Calculated properties

| Formula | Space group | Case | Theory | ⁸⁷Sr quadrupolar coupling constant C_Q [MHz] | Voronoi atomic spin population ρ [electrons] |
|---|---|---|---|---|---|
| monoclinic HfO₂ | P2₁/c | Sr–Ta defect pair (Sr_Hf–Ta_Hf), charge -2, spin 1/2, about C1 symmetry, nucleus: Sr with 7 O at 2.28 to 2.47 Å, part of the defect, 3.32 Å from the atom with the most spin | PBEsol on HSE06 geometries | 39.4 | 0.001 |